## MoW₂S₅Te (P3m1, #156), neutral vacancy on the Mo sublattice, periodic cell with 36 atoms
SCAN+rVV10 results
remark: doubtful: the moment doesn't fit the electron count, so bands are partly filled on this k-mesh
net spin moment of the cell: 2.75 μB
largest spin moment on one atom: 0.236 μB

## LaAlTa2O8 (Cm), neutral Al-on-Ta antisite (site 2 of 2), 24-atom cell
HSE06 results
remark: doubtful
net spin moment of the cell: 2 μB
largest spin moment on one atom: 1.129 μB

## ZnGa2S4 (P-42m), Au substituting for Zn, 1 in 4
TM results
net spin moment of the cell: 0.999 μB
largest spin moment on one atom: 0.216 μB

## Ba2UNiO6 (Fm-3m), neutral Li interstitial, 40-atom cell
PBEsol results
net spin moment of the cell: 9 μB
largest spin moment on one atom: 1.461 μB

## PbMgSSe (P6̄m2, #187), neutral Pb on the Se site, periodic cell with 32 atoms
rVV10 results
remark: doubtful
net spin moment of the cell: 0.105 μB
largest spin moment on one atom: 0.030 μB

## Cu₂YCa₂ (P4/mbm, #127), Mn dopant on a Cu site, site fraction 1/12
PBEsol results
remark: doubtful
net spin moment of the cell: 2.768 μB

## W6PtNi (P4/mmm), Fe substituting for Ni, 1 in 4
PBEsol results
remark: doubtful
net spin moment of the cell: 1.821 μB

## Al₅GaN₆ (P3m1, #156), neutral vacancy on the N sublattice (site 4 of 6), periodic cell with 48 atoms
r2SCAN results
remark: doubtful
net spin moment of the cell: 0.188 μB
largest spin moment on one atom: 0.013 μB

## Sn₆SiO₈ (F4̄3m, #216), Bi dopant on a Si site, site fraction 1/4
PBEsol results
remark: doubtful: the moment doesn't fit the electron count, so bands are partly filled on this k-mesh
net spin moment of the cell: 0.898 μB
largest spin moment on one atom: 0.013 μB

## high-pressure clinoenstatite (MgSiO₃), Sb dopant on a Si site, site fraction 1/12
PBEsol+D3 results
net spin moment of the cell: 1 μB
largest spin moment on one atom: 0.297 μB

## AlB₃N₄ (P4̄3m, #215), neutral vacancy on the Al sublattice, periodic cell with 64 atoms
LDA results
net spin moment of the cell: 3 μB
largest spin moment on one atom: 0.395 μB

## ordered TlCl₀.₆Br₀.₄ (C2/m, #12), O dopant on a Cl site (6-fold site), 16.7% O doping
PBEsol+SOC results
net spin moment of the cell: 0.992 μB
largest spin moment on one atom: 0.330 μB
largest orbital moment on one atom, in size: 0.006 μB

## RhZnScO₄ (Imma, #74), Pb dopant on a Rh site, site fraction 1/4
PBEsol results
remark: doubtful
net spin moment of the cell: 0.289 μB
largest spin moment on one atom: 0.043 μB

## cubic In₂Ge₂O₇, Au dopant on a Ge site, site fraction 1/8
r2SCAN results
net spin moment of the cell: 1 μB
largest spin moment on one atom: 0.354 μB

## 2H-NiBaO₃ (P6₃/mmc, #194), Ge dopant on an O site, site fraction 1/18
vdW-DF2 results
net spin moment of the cell: 2 μB
largest spin moment on one atom: 0.639 μB

## Al₃Sr₃Ge₂SbO₁₄ (P321, #150), Ag dopant on a Sr site, site fraction 1/6
optB88-vdW results
net spin moment of the cell: 0.999 μB
largest spin moment on one atom: 0.356 μB

## Cd₂B₂O₅ (P1̄, #2), Cu dopant on a Cd site (site 2 of 2), site fraction 1/8
BLYP+D3(BJ) results
net spin moment of the cell: 1 μB
largest spin moment on one atom: 0.602 μB

## AgSe2O5 (P-1), neutral Se vacancy (site 2 of 2), 32-atom cell
r2SCAN+D3(BJ) results
net spin moment of the cell: 0.011 μB
largest spin moment on one atom: 0.541 μB

## Ba2AuO2I (R-3m), neutral Au vacancy, 24-atom cell
r2SCAN+rVV10 results
net spin moment of the cell: 1 μB
largest spin moment on one atom: 0.088 μB

## NiTe₂V₂O₁₀ (P1̄, #2), neutral vacancy on the O sublattice (next to 1 Ni and 2 Te), periodic cell with 30 atoms
PBEsol results
net spin moment of the cell: 4.002 μB
largest spin moment on one atom: 1.455 μB

## Ba2V3O9 (P21), Hf substituting for V (site 3 of 3), 1 in 6
PBEsol results
net spin moment of the cell: 1 μB

## Cd3Hg3S4Se2 (P3m1), neutral Cd vacancy (next to 3 S and 1 Se), 36-atom cell
LDA results
remark: doubtful: the moment doesn't fit the electron count, so bands are partly filled on this k-mesh
net spin moment of the cell: 0.633 μB
largest spin moment on one atom: 0.118 μB

## Hg₂CdS₃ (Cmc2₁, #36), Cu dopant on a Hg site, site fraction 1/12
PBEsol results
remark: doubtful
net spin moment of the cell: 0.244 μB
largest spin moment on one atom: 0.071 μB

## SnGe₂SiSe₈ (P2, #3), Sb dopant on a Se site (next to 1 Si and 1 Sn), site fraction 1/16
PBEsol results
remark: doubtful: the moment doesn't fit the electron count, so bands are partly filled on this k-mesh
net spin moment of the cell: 0.889 μB
largest spin moment on one atom: 0.224 μB

## eulytine (Bi₄Si₃O₁₂), Hg dopant on a Bi site, site fraction 1/8
PBEsol results
remark: doubtful
net spin moment of the cell: 0.082 μB
largest spin moment on one atom: 0.005 μB

## TeO3 (R-3c), Ta substituting for Te, 12.5% Ta
r2SCAN results
net spin moment of the cell: 1 μB
largest spin moment on one atom: 0.055 μB

## ordered Sr₀.₂Ca₀.₈O (C2/m, #12), P dopant on an O site (next to 4 Ca and 2 Sr), site fraction 1/15
AM05 results
net spin moment of the cell: 0.999 μB
largest spin moment on one atom: 0.312 μB

## CuKTe (P6₃/mmc, #194), Cd dopant on a Cu site, site fraction 1/8
BEEF-vdW results
remark: doubtful: the moment doesn't fit the electron count, so bands are partly filled on this k-mesh
net spin moment of the cell: 0.555 μB
largest spin moment on one atom: 0.061 μB

## Al₅GaP₅As (P3m1, #156), Si dopant on an Al site (site 4 of 5), site fraction 1/20
HSE06 results
remark: doubtful
net spin moment of the cell: 0.500 μB
largest spin moment on one atom: 0.007 μB

## Bi₂Sr₅O₂ (P4/mmm, #123), Sc dopant on a Sr site (12-fold site), site fraction 1/20
PBEsol results
remark: doubtful
net spin moment of the cell: 0.500 μB
largest spin moment on one atom: 0.116 μB

## Ba2BiTaO6 (R-3), Na substituting for Ba, 1 in 6
vdW-DF2 results
remark: doubtful: the moment doesn't fit the electron count, so bands are partly filled on this k-mesh
net spin moment of the cell: 0.750 μB
largest spin moment on one atom: 0.121 μB

## Sc₄Sr₃O₉ (R3, #146), Y dopant on a Sr site (site 3 of 3), site fraction 1/6
r2SCAN+D3(BJ)-ATM results
net spin moment of the cell: 1 μB
largest spin moment on one atom: 0.065 μB